Calculated properties

Crystal; Symmetry; System; Method; Remark; Result
amorphous In-Ga-Zn oxide (In:Ga:Zn = 2:1:3); -; O atom (bonded to 1 In, 1 Ga and 1 Zn at 1.87 to 2.06 Å), defect-free, quenched sample 4; HSE06 on r2SCAN geometries; "such values missed their lab check; a learned potential made the glass"; C_Q (e²qQ/h) of ¹⁷O 6.36 MHz
amorphous indium zinc oxide with an atomic In:Zn ratio of 2:1; -; "H atom (of a hydroxyl; nearest O at 0.980 and 1.91 Å; its O has Zn at 1.98 Å (which has 4 O), In at 2.21 Å (3 O)) at interstitial H (charge -1; as a hydroxyl; nearest metals Zn at 2.4 Å, In at 2.5 Å, Zn at 2.6 Å, In at 2.8 Å and In at 3.1 Å)"; HSE06 on r2SCAN geometries; "such values missed their lab check, which had only other elements; a learned potential made the glass; metals trap two of the electrons, and in HSE06 such forms are almost never as stable as charge +1; includes a lasting rearrangement of the glass"; "²H quadrupolar coupling constant (C_Q) 0.251 MHz; quadrupolar asymmetry parameter ηQ 0.04"
O on C's site near the interface of SiO2 on the polar faces of 4H-SiC; -; 3.6 Å into the 4H-SiC from interface 2, the C face, (000-1), of 4H-SiC against SiO2, at a site bonded to 4 Si; HISS; "one site in one model; shallow levels aren't counted"; "stable charge state at the VBM of 4H-SiC 2 e; stable defect charge in the n-type limit (EF = E_CBM) of 4H-SiC 0.00 e"
Re-doped Cu Σ5 (310)[001] symmetric tilt grain boundary (fcc); -; one solute atom per 0.81 nm²; r²SCAN; not checked against measurements; surface segregation energy from a substitutional site in bulk Cu, solute left at its as-cleaved site (negative if bound) 0.93 eV
reaction MoCp(CO)2(NO)* → MoCp(CO)2* + NO* on Mo(321) precovered with 10.8 H per nm²; -; 1.67 nm² cell; harmonic transition-state theory on optB88-vdW//rev-vdW-DF2; "the same calculation in rev-vdW-DF2 missed its lab check on clean surfaces' barriers; a lower path, on which other bonds change too, may exist; may be too fast, as any rise to the separated fragments isn't counted"; log10 of the probability of reaction per impinging gas molecule at 300 °C, provided the layer does not block it 0.0
Ar at the (10-12)[1-210] symmetric tilt grain boundary in hcp Ru; -; substituting for Ru 1.9 Å from the boundary plane, one solute atom per 0.69 nm²; r²SCAN; this method missed its lab check; segregation energy from substitutional solution in bulk ruthenium (negative when the solute is bound) -0.85 eV
C replacing O near the interface of an amorphous SiO₂ layer on amorphous InGaZnO₄; -; 2.5 Å into the amorphous InGaZnO4 from interface 2; r²SCAN; "one site in one model; one charge is only metastable; includes a wider rearrangement of the stack; an unsure charge correction; its depth differs with its charge; the same calculation in HSE06 missed its lab check"; (+4/+3) charge transition level above the a-InGaZnO₄ VBM 2.89 eV
NbB₂; P6/mmm, #191; Feᵢ; optB86b-vdW on r2SCAN geometries; "not checked against measurements; it pushes an atom of B off its site"; solution energy of Fe relative to bulk Fe 4.81 eV
the gas-phase dissociative ionization e⁻ + PtCl2(cod) → PtCl2 + cod⁺ + 2 e⁻; -; cod: 1,5-cyclooctadiene; r2SCAN-D4//ωB97X-D3(BJ); not checked against measurements; thermochemical threshold at 0 K 11.62 eV
initial complex formed between Ru(CO)₃ and SiHCl₃ in the gas phase before the oxidative-addition step that yields RuH(SiCl₃)(CO)₃; -; singlet; PBE0-D3(BJ)//ωB97X-D3(BJ) (ωB97X-V for some structures); not checked against measurements; ΔH_298 with respect to the isolated reactants -73.4 kJ mol⁻¹
protonolysis reaction SiH₂IOCH₃(g) + CH₃OH(g) → SiH₂(OCH₃)₂(g) + HI(g); -; -; CCSD(T)//ωB97X-D3(BJ); "the same calculation in ωB97M-V missed its lab check on activation energies; its basis overbinds saddles with such heavy atoms, so the barrier is probably too low"; Δ‡H at 298 K (singlet PES, referenced to separated reactants) 37.3 kJ mol⁻¹
SiO₂ on (001)-oriented Si₀.₇₅Ge₀.₂₅ strained to match the silicon lattice; -; "Si atom (bonded to 3 O at 1.63 to 1.65 Å and 1 Si at 2.47 Å; 1.4 Å from the defect's centre; 5.9 Å into the amorphous SiO2 from the other interface) at an O vacancy (charge 0; 5.6 Å into the amorphous SiO2 from the interface) in a stack"; r2SCAN ΔSCF on HSE06 geometries; "atoms' shifts narrowly missed their lab check; one small model of the interface; the alloy is an ordered stand-in; the frozen core made Si's shifts 12% too large in test molecules"; EB(Si 2p, with defect) − EB(Si 2p, same atom without defect) -0.63 eV
vapor-phase conversion of WO(CH₃)F₃ and Al(CH₃)₃ into WO(CH₃)₂F₂ and Al(CH₃)₂F by exchange of ligands; -; -; transition-state theory with Eckart tunneling on PW6B95-D3(BJ)//ωB97X-D3(BJ) (ωB97X-V for some structures); "not checked against measurements; overstated, as the saddle lies below the reactants"; "log10 of the high-pressure-limit rate constant (cm³ molecule⁻¹ s⁻¹) at 100 °C -9.6; log10 of the high-pressure-limit rate constant (cm³ molecule⁻¹ s⁻¹) at 200 °C -10.2; log10 of the high-pressure-limit rate constant (cm³ molecule⁻¹ s⁻¹) at 300 °C -11.0; log10 of the high-pressure-limit rate constant (cm³ molecule⁻¹ s⁻¹) at 400 °C -11.6"
amorphous In-Ga-Zn oxide (In:Ga:Zn = 1:4:1); -; "O atom (bonded to 1 In and 2 Ga; 2.84 Å from the defect) at interstitial H (charge -1; as a hydroxyl; nearest metals Ga at 2.3 Å, Ga at 2.5 Å, Ga at 2.5 Å, Ga at 2.9 Å and In at 3.3 Å)"; r²SCAN; "not checked against measurements; a learned potential made the glass; metals trap two of the electrons, and in HSE06 such forms are almost never as stable as charge +1; includes a lasting rearrangement of the glass; without the cell's charged background, about 0.2 eV higher per unit of positive charge; with the core hole its sign may differ"; "initial-state O 1s core-level binding energy shift relative to the O average in the defect-free film -0.37 eV; initial-state O 1s core-level binding energy shift relative to the same atom in the defect-free structure -0.21 eV"
bulk InN (P63mc) in which carbon occupies 6.25% of the indium positions (impurity density 2.0×10²¹ cm⁻³); -; periodic array of neutral dopants, at the undoped r2SCAN lattice, site symmetry m, no spin-orbit coupling; HSE06 on r2SCAN geometries; "not checked against measurements; the host is distorted throughout the cell; its carriers are neither clearly free nor bound"; "conduction band velocity normalized to the undoped band's at the level one electron per dopant would reach (corrected for the dopant array's band folding) 0.88; Bloch character of the unfolded conduction band at the filling level for one electron per dopant atom 59 %; C-projected weight of the conduction band at the EF expected for one electron per dopant 4.5 %; projected weight of the undoped conduction band on the atom to be replaced, at the level one electron per dopant would reach 2.5 %"
reaction TiBr4* → TiBr3* + Br* on Al-terminated γ-TiAl(110) precovered with 8.8 H per nm²; -; 1.37 nm² cell; optB88-vdW//rev-vdW-DF2; the same calculation in rev-vdW-DF2 missed its lab check on clean surfaces' barriers; "activation energy from the adsorbed reactant 0.32 eV; transition-state energy referenced to the vapour-phase reactant -2.26 eV; ΔEa,app (covered − clean), with gas-phase reference states -0.20 eV"
amorphous In-Ga-Zn oxide (In:Ga:Zn = 1:2:1); -; "Zn atom (bonded to 4 O; 3.66 Å from the defect) at interstitial H (charge +1; as a hydroxyl; nearest metals Ga at 2.5 Å, Zn at 2.5 Å, Zn at 2.6 Å, In at 2.8 Å and Ga at 3.0 Å)"; HSE06 on r2SCAN geometries; "such values missed their lab check; a learned potential made the glass"; ⁶⁷Zn NQCC (C_Q) 12.1 MHz
otherwise H-covered 4H-SiC(11-20); -; reaction SiH2(g) + CH3* → CH2(SiH3)* (insertion in a surface bond) at a surface Si atom, a neighbouring C bears H, 1.07 nm² cell; HSE06-D3(BJ)//r2SCAN+rVV10 with a CCSD(T) cluster correction; not checked against measurements; "E_ads before reaction (negative = bound) -0.38 eV; reaction energy ΔE (separated reactants → product) -2.63 eV"
amorphous indium gallium oxide with an atomic In:Ga ratio of 1:5; -; "O atom (bonded to 3 Ga; 2.73 Å from the defect) at an O vacancy (charge +2; the missing O was bonded to 3 Ga; nearest metals Ga at 1.8 Å, Ga at 2.3 Å, Ga at 2.4 Å, Ga at 2.5 Å and In at 3.5 Å)"; r²SCAN; "such values missed their lab check; a learned potential made the glass"; "C_Q (e²qQ/h) of ¹⁷O 6.14 MHz; quadrupolar asymmetry parameter ηQ 0.22"
diamond cubic Si; Fd3̄m, #227; Crᵢ–Ga_Si complex, in its lowest form at each charge; HSE; -; "(+1/0) defect level above the top of the valence band 0.27 eV; pressure coefficient of ε(+1/0) − EV -1 meV/GPa; rate of change with pressure of EC − ET for the (+1/0) level -17 meV/GPa"
sixfold-coordinated site on the α-AlF₃ (011̄2) surface; -; "ligand transfer F* + AlCl(CH3)2 → CH3* + AlFCl(CH3), which hands CH3 to a top Al atom (originally bonded to 6 F; already with 2 CH3 in place of as many F), 1.92 nm² cell"; HSE06-D3(BJ)//r2SCAN+rVV10; "r2SCAN+rVV10 missed its lab check on barriers; a higher saddle may lie on the way; a lower path may exist; other bonds change too; the barrier may be largely the molecule's release from another site"; "forward activation barrier starting from the adsorbed reactant 1.23 eV; transition state energy with respect to the separated reactants -0.81 eV; reverse activation energy from an intermediate 0.74 eV; effective activation energy Ea,eff (largest uphill climb from any state to a later one, desorption included) 2.76 eV"
hexagonal BN; -; O_N–B_N complex, at the measured lattice, charge 0, spin 1/2, about C1 symmetry, nucleus: B with 1 N at 1.42 Å, 1 O at 1.53 Å and 1 B at 1.55 Å, 1.55 Å from the atom with the most spin; HSE; -; "¹¹B quadrupolar coupling constant CQ -4.61 MHz; electric field gradient asymmetry parameter 0.52; Voronoi atomic spin population ρ 0.157 electrons; l = 0 projected spin population in the atom's PAW sphere 0.001 electrons; PAW-sphere p spin population of the atom 0.067 electrons"
Ta₂AlC; P6₃/mmc, #194; Pd diffusion via vacancies, on Al's site, paired with a vacancy of Al; optB86b-vdW on r2SCAN geometries; "not checked against measurements; activation energies built on it missed their lab check"; "migration energy in the (001) plane 0.67 eV; energy of the highest solute–vacancy exchange transition state above the lowest-energy solute–vacancy pair 0.67 eV"
monoclinic HfO2; P21/c; Sn on Hf's site next to interstitial N, charge +2, spin 1/2, about C1 symmetry, nucleus: O with 1 N at 1.37 Å and 3 Hf at 2.24 to 2.41 Å, 1.37 Å from the atom with the most spin; DD-PBE0 on HSE06 geometries; -; "¹⁷O Fermi contact term -12.7 MHz; ¹⁷O anisotropic hfi parameter (A∥ − a)/2 -20.8 MHz; oxygen-17 quadrupole coupling constant (QCC) -11.9 MHz; Voronoi atomic spin population ρ 0.106 electrons"
ZrO₂:Ce (Pca2₁, Ce on 6.25% of cation sites); -; (001) film at +2% biaxial strain, one quasi-random Zr30Ce2O64 cell, uniform polarization reversal with oxygen crossing the cation planes, through Pbcm; r2SCAN+rVV10; "this method missed its lab check; real films switch at far lower fields"; "intrinsic coercive field from the maximum slope of the switching path, forward 13.1 MV/cm; intrinsic coercive field for backward switching, from the steepest slope of the energy path 13.1 MV/cm"
the reaction CH3C(CH2)CH3* → CH3C(CH2)CH2* + H* on Hf/N-terminated HfN(100); -; -; r2SCAN+rVV10//rev-vdW-DF2; the same calculation in rev-vdW-DF2 missed its lab check; "activation energy from the adsorbed reactant 0.95 eV; transition-state energy referenced to the vapour-phase reactant -0.43 eV"
gaseous Zn(OMe); -; name: methoxozinc; binary-encounter-Bethe (BEB) theory on G0W0 levels//ωB97X-D3(BJ); not checked against measurements; "electron-impact total ionization cross section (TICS) at 10 eV 0.180 Å²; electron-impact total ionization cross section (TICS) at 12 eV 0.719 Å²; electron-impact total ionization cross section (TICS) at 15 eV 1.53 Å²; electron-impact total ionization cross section (TICS) at 20 eV 3.13 Å²; electron-impact total ionization cross section (TICS) at 30 eV 5.48 Å²; electron-impact total ionization cross section (TICS) at 50 eV 7.59 Å²"
H-adsorbed β-Si₃N₄(0001) (rearranged, initially bare, 18.7 atoms/nm²); -; 1.50 nm² cell; r2SCAN+rVV10; a rebuilt layer, which a real surface needn't reach; broken back-bond count per simulation cell 13
zincblende GaP; -; Ge_P, charge 0, spin 1/2, about C1 symmetry, nucleus: Ga with 3 P at 2.34 to 2.36 Å and 1 Ge at 2.52 Å, 2.52 Å from the atom with the most spin; DD-PBE0 on HSE06 geometries; "sensitive to the k-mesh; the isotropic part lacks core polarization"; "⁶⁹Ga isotropic hyperfine coupling 58.9 MHz; ⁶⁹Ga anisotropic hyperfine parameter b (A∥ = a + 2b) 39.3 MHz"
surface reaction CH₃CH₂I(ads) → CH₃CHI(ads) + H(ads) on Cp-covered Ir(111) (1.9 Cp nm⁻²); -; 1.61 nm² cell; harmonic transition-state theory on RPBE//rev-vdW-DF2; "the layer has a lower arrangement that the search missed; further bonds break past the saddle; the reactant is unbound in this method, so this means little"; "log10 of the forward rate constant in s⁻¹ at 200 °C -1.4; log10 of the forward rate constant in s⁻¹ at 300 °C 1.0; log10 of the forward rate constant in s⁻¹ at 400 °C 2.6"
α-quartz SiO2(10-10) with 7.6 vicinal silanols per nm², after adsorbing 3.1 HF per nm²; -; reaction HF(g) → HF(surface, split or whole), 1.31 nm² cell; HSE06//r2SCAN+rVV10; not checked against measurements; "ΔEr averaged over coverage from 0 to this value -0.66 eV; interval-averaged reaction energy (coverage from 1.5/nm² to the current coverage) -0.74 eV"
amorphous mixed oxide of indium, gallium and zinc in the atomic proportions 4:1:1; -; "Ga atom (with a share of the trapped electrons; neighbours O at 1.87, 1.88 and 1.96 Å; nearest metal Zn at 2.49 Å; 1.74 Å from the defect) at an O vacancy (charge 0; the missing O was bonded to 2 In, 1 Ga and 1 Zn; nearest metals Zn at 1.7 Å, Ga at 1.7 Å, In at 2.4 Å, In at 2.4 Å and Ga at 3.3 Å)"; HSE06 ΔSCF on r2SCAN geometries; "not checked against measurements; a learned potential made the glass"; Ga 2p chemical shift in binding energy, referenced to the average of all Ga sites in the defect-free film -0.65 eV